Computed values

## the reaction Mo((CH3)3CN)(NH3)* → Mo(NH3)* + (CH3)3CN* on Mo/N-terminated β-Mo2N(001)
rev-vdW-DF2 results
remark: this method missed its lab check; the program warned about an electronic state; the barrier may be too low, as DFT didn't follow the whole path
Ea from the adsorbed reactant: 0.96 eV

## dissociation of adsorbed cyclo[CCH(O)CH2CH2CCHCH2CH2] into cyclo[CCH(O)CH2CH2CCHCH2CH]* and H* on Rh(111)
r2SCAN+rVV10//rev-vdW-DF2 results
remark: the same calculation in rev-vdW-DF2 missed its lab check; the slab's lower magnetic state isn't used
Ea from the adsorbed reactant: 0.28 eV

## reaction Nb(N(CH3)2)2* → Nb(CH3NCH2)(N(CH3)2)* + H* on Si-terminated NbSi2(10-12)
RPBE//rev-vdW-DF2 results
Ea from the adsorbed reactant: 1.16 eV

## reaction Al(CH3CH(CH2)CH3)I2* → Al(CH3CH(CH2)CH3)I* + I* on Al-terminated θ-CuAl2(001)
optB88-vdW//rev-vdW-DF2 results
remark: the same calculation in rev-vdW-DF2 missed its lab check
Ea from the adsorbed reactant: 0.20 eV
transition-state energy referenced to the vapor-phase reactant: -2.04 eV

## splitting of chemisorbed HCHO into adsorbed CH2 and an oxygen adatom on Si-terminated WSi2(112) with the tetragonal structure
optB88-vdW//rev-vdW-DF2 results
remark: the same calculation in rev-vdW-DF2 missed its lab check; the surface itself rearranges
Ea from the adsorbed reactant: 0.78 eV
transition-state energy referenced to the vapor-phase reactant: -1.12 eV

## the reaction Si3H8* → SiH3SiHSiH3* + H* on Si-terminated PtSi(011) (axes b < a < c)
optB88-vdW//rev-vdW-DF2 results
remark: the same calculation in rev-vdW-DF2 missed its lab check
Ea from the adsorbed reactant: 0.21 eV
transition-state energy referenced to the vapor-phase reactant: -0.38 eV

## CH3CH2CHC(ads) → CH3CHCHC(ads) + H(ads) on the Mo(110) surface
rev-vdW-DF2 results
remark: this method missed its lab check
Ea from the adsorbed reactant: 0.29 eV

## reaction Ru(Me-amd)2(CO)* → Ru(Me-amd)2* + CO* on Ru/Si-terminated CsCl-type RuSi(110), Me-amd: N,N'-dimethylacetamidinate
rev-vdW-DF2 results
remark: this method missed its lab check
Ea from the adsorbed reactant: 1.20 eV

## the reaction CH3CH2CH3* → CH3CH2CH2* + H* on Si-terminated CoSi2(111)
optB88-vdW//rev-vdW-DF2 results
remark: the same calculation in rev-vdW-DF2 missed its lab check
Ea from the adsorbed reactant: 1.39 eV
transition-state energy referenced to the vapor-phase reactant: 1.02 eV

## reaction Ir(EtCp)(chd)* → Ir(cyclo[CH2CHCHCHCHCH])(EtCp)* + H* on Ir(211), chd: 1,3-cyclohexadiene
optB88-vdW//rev-vdW-DF2 results
remark: the same calculation in rev-vdW-DF2 missed its lab check; DFT didn't follow the whole path
Ea from the adsorbed reactant: 0.11 eV
transition-state energy referenced to the vapor-phase reactant: -4.73 eV

## the reaction NHNH* → 2 NH* on Hf/N-terminated HfN(100)
RPBE//rev-vdW-DF2 results
remark: the program warned about an electronic state
Ea from the adsorbed reactant: 1.21 eV
transition-state energy referenced to the vapor-phase reactant: -1.21 eV

## the reaction CH3NH* → CH3N* + H* on Si-terminated TiSi(210) (axes b < c < a)
optB88-vdW//rev-vdW-DF2 results
remark: the same calculation in rev-vdW-DF2 missed its lab check
Ea from the adsorbed reactant: 0.81 eV

## P2* → 2 P* on Ru(10-15)
r2SCAN+rVV10//rev-vdW-DF2 results
remark: the same calculation in rev-vdW-DF2 missed its lab check; the saddle has no imaginary mode on a rigid slab
Ea from the adsorbed reactant: 0.03 eV

## the reaction CH3N(C)CHC* → CH3NC* + CHC* on Al/Co-terminated CoAl(110)
r2SCAN+rVV10//rev-vdW-DF2 results
remark: the same calculation in rev-vdW-DF2 missed its lab check; the energy of spin polarization is rev-vdW-DF2's; the program warned about an electronic state; a much lower path may exist; the slab's lower magnetic state isn't used
Ea from the adsorbed reactant: 1.35 eV

## reaction AlCpCl2* → AlCl2* + (Cp)* on Al-terminated γ-TiAl(110)
optB88-vdW//rev-vdW-DF2 results
remark: the same calculation in rev-vdW-DF2 missed its lab check
Ea from the adsorbed reactant: 0.39 eV
transition-state energy referenced to the vapor-phase reactant: -1.66 eV

## Sc(CH3NCH2)* dissociation to Sc* + CH3NCH2* over Al/Sc-terminated Al3Sc(111)
r2SCAN+rVV10//rev-vdW-DF2 results
remark: the same calculation in rev-vdW-DF2 missed its lab check; the saddle is mainly another motion than the bond's breaking
Ea from the adsorbed reactant: 1.04 eV

## the reaction cyclo[CH(SiCl)CHCHCHCH]* → (Cp)* + SiCl* on Ni-terminated δ-Ni2Si(100) (axes b < a < c)
r2SCAN+rVV10//rev-vdW-DF2 results
remark: the same calculation in rev-vdW-DF2 missed its lab check
Ea from the adsorbed reactant: 0.67 eV

## TiSi2(131) surface step CH3C(ad) → CH2C(ad) + H(ad) (Strukturbericht C54, Si/Ti-terminated, cell edges a < b < c)
rev-vdW-DF2 results
remark: this method missed its lab check
Ea from the adsorbed reactant: 0.55 eV

## dissociation of adsorbed cyclo[C(O)CH2CH2CHCHCH2CH2CH] into cyclo[C(O)CH2CHCHCHCH2CH2CH]* and H* on Cu(111)
rev-vdW-DF2 results
remark: this method missed its lab check
Ea from the adsorbed reactant: 1.00 eV

## CH3Cl(ads) → CH3(ads) + Cl(ads) on Al-terminated Al3Ta(110)
optB88-vdW//rev-vdW-DF2 results
remark: the same calculation in rev-vdW-DF2 missed its lab check
Ea from the adsorbed reactant: 0.56 eV
transition-state energy referenced to the vapor-phase reactant: 0.17 eV

## splitting of surface-bound CHNH into surface-bound CNH and one hydrogen adatom on the nickel/silicon-terminated (010) face of NiSi (b the shortest axis, c the longest)
rev-vdW-DF2 results
remark: this method missed its lab check
Ea from the adsorbed reactant: 1.28 eV

## MoF3(ads) → MoF2(ads) + F(ads) on Si-terminated Mo5Si3(110)
RPBE//rev-vdW-DF2 results
Ea from the adsorbed reactant: 0.17 eV

## CH2C(CH)O* fragmentation step giving CH2CO* + CH* on an Ni(111) slab
RPBE//rev-vdW-DF2 results
Ea from the adsorbed reactant: 0.49 eV

## AlH3(ads) → AlH2(ads) + H(ads) on the W(110) surface
RPBE//rev-vdW-DF2 results
Ea from the adsorbed reactant: 0.04 eV
transition-state energy referenced to the vapor-phase reactant: -3.01 eV

## reaction Sc(Cp)* → Sc(cyclo[CCHCHCHCH])* + H* on Sc/Si-terminated ScSi(010) (axes c < a < b)
r2SCAN+rVV10//rev-vdW-DF2 results
remark: the same calculation in rev-vdW-DF2 missed its lab check; the program warned about an electronic state
Ea from the adsorbed reactant: 0.93 eV

## Ta(HF)NF3(ads) → TaNF3(ads) + HF(ads) on ε-TaN(10-11) (N termination)
rev-vdW-DF2 results
remark: this method missed its lab check; freeing the products takes more than this barrier; only an estimate, as no saddle converged; a reactant or product has no intact minimum; further bonds break past the saddle
Ea from the adsorbed reactant: 0.01 eV

## Ti(CH2)(CH3)(ads) → Ti(CH3)(ads) + CH2(ads) on mixed-terminated (N/Ti) TiN(100)
RPBE//rev-vdW-DF2 results
Ea from the adsorbed reactant: 2.21 eV

## the reaction Al(N(CH3)2)2* → Al(N(CH3)2)* + N(CH3)2* on Al-terminated Al3Ti(110)
optB88-vdW//rev-vdW-DF2 results
remark: the same calculation in rev-vdW-DF2 missed its lab check
Ea from the adsorbed reactant: 1.17 eV

## surface reaction Al(N(CH3)2)2F(ads) → Al(N(CH3)2)F(ads) + N(CH3)2(ads) on RuAl(100) with Al termination
optB88-vdW//rev-vdW-DF2 results
remark: the same calculation in rev-vdW-DF2 missed its lab check
Ea from the adsorbed reactant: 1.27 eV
transition-state energy referenced to the vapor-phase reactant: -2.21 eV

## reaction Me-amd* → CH3NC(CH2)NCH3* + H* on Si-terminated NiSi2(111), Me-amd: N,N'-dimethylacetamidinate
r2SCAN+rVV10//rev-vdW-DF2 results
remark: the same calculation in rev-vdW-DF2 missed its lab check
Ea from the adsorbed reactant: 1.03 eV